DFT results

According to r²SCAN, Chevrel-phase LaMo6S8 has a G of 46 GPa and an elastic modulus of 117 GPa.